crystal, space group, theory, result
I6SbYb, C2, HSE06 hybrid DFT, calculated Eg (direct) 0.89 eV
Ca2O6VW, I4/m, r2SCAN+U, calculated Eg (direct) 1.27 eV; calculated SOC-corrected band gap 1.21 eV
Cs2HfTe3O12, R-3m, HSE06 hybrid DFT, calculated Eg (direct) 3.86 eV; calculated SOC-corrected band gap 3.39 eV; calculated SOC-corrected minimum direct gap 3.87 eV
YAuS2, C2/c, HSE06 hybrid DFT, calculated Eg (direct) 2.55 eV; calculated SOC-corrected band gap 2.21 eV; calculated SOC-corrected minimum direct gap 2.44 eV
C12H12CdN12, P-1, HSE06 hybrid DFT, calculated Eg (direct) 5.75 eV; calculated SOC-corrected band gap 5.71 eV
La2OSe2, P21/c, r2SCAN meta-GGA, calculated Eg (direct) 2.54 eV
CaLaO6SbSr, Pc, HSE06 hybrid DFT, calculated Eg (direct) 5.90 eV; calculated SOC-corrected band gap 5.72 eV; calculated SOC-corrected minimum direct gap 5.91 eV
C30H22N6, P-1, HSE06 hybrid DFT, calculated Eg (direct) 1.63 eV; calculated SOC-corrected band gap 1.63 eV